Calculations on ordered Sn₀.₀₆₂₅Si₀.₉₃₇₅S₂ (No. 82) with B3LYP yield an energy of formation of -0.67 eV/atom.
With DFT (r2SCAN), we obtain for SrMg3Ga (P21/m) an energy of formation of -0.21 eV/atom.
Calculations on C₁₂Cd₁₁N₂₄V (No. 12) with B3LYP yield an energy of formation of 0.04 eV/atom.
With DFT (r2SCAN), we obtain for N₃Y₂Zr (No. 139) an energy of formation of -1.94 eV/atom.
With DFT (r2SCAN), we obtain for LiZnGe (P-6m2) an energy of formation of -0.27 eV/atom.
With hybrid DFT (HSE06), we obtain for Cu5SiO4 (P21/c) an energy of formation of -1.01 eV/atom.
Calculations on BiCl₆Er (No. 38) with r2SCAN+rVV10 yield an energy of formation of -1.96 eV/atom.
With r2SCAN+U, we obtain for Bi₇Cu₁₆NbO₃₂ (No. 5) an energy of formation of -1.07 eV/atom.
Calculations on ordered Sn₀.₅Ge₀.₅O₂ (No. 109) with DFT (r2SCAN) yield an energy of formation of -1.79 eV/atom.
Calculations on Ge₇Mg₁₆P₃₂Sn₈Zr (No. 82) with r2SCANh yield an energy of formation of -0.43 eV/atom.
Calculations on GaGe₂Na₅ (No. 11) with DFT (r2SCAN) yield an energy of formation of -0.20 eV/atom.
With DFT (r2SCAN), we obtain for Ba₂₄MoO₃₆Zr₅ (No. 147) an energy of formation of -3.03 eV/atom.
Experiment gives GeSb2Te4 (R-3m) a formation enthalpy of -79.14 kJ/mol (layered tetradymite-like, 298 K, silver-saturated, extrapolated from 455-505 K, EMF of galvanic cells). Calculations on hexagonal GST124 (No. 166) with r2SCAN+U+rVV10 yield an energy of formation of -0.10 eV/atom.
With DFT (r2SCAN), we obtain for BePt₄Zn₃ (No. 123) an energy of formation of -0.67 eV/atom.
With DFT (r2SCAN), we obtain for Hf16Mo16C31 (R3m) (no spin) an energy of formation of -0.50 eV/atom.
Calculations on ordered In₀.₅Al₀.₅Sb (No. 122) with r2SCAN+rVV10 yield an energy of formation of -0.22 eV/atom.
Calculations on GaPtSc (No. 62) with DFT (r2SCAN) yield an energy of formation of -1.15 eV/atom.
With hybrid DFT (HSE06), we obtain for O₄₈Pb₁₅ZnZr₁₆ (No. 44) an energy of formation of -2.53 eV/atom.
With DFT (r2SCAN), we obtain for MgO₆PbSr₃ (No. 167) (spin-unpolarized) an energy of formation of -2.44 eV/atom.
With r2SCAN+rVV10, we obtain for Pd2AuTe6 (P-31m) an energy of formation of -0.25 eV/atom.
Calculations on GaIrMg (No. 24) with DFT (r2SCAN) yield an energy of formation of -0.51 eV/atom.
Calculations on Ag₃O₁₂V₄ (No. 1) with DFT (r2SCAN) yield an energy of formation of -1.89 eV/atom.
Calculations on Cs₂F₄Mg (No. 139) with DFT (r2SCAN) yield an energy of formation of -3.34 eV/atom.
Calculations on AlLiSi (No. 216) with hybrid DFT (HSE06) yield an energy of formation of -0.25 eV/atom.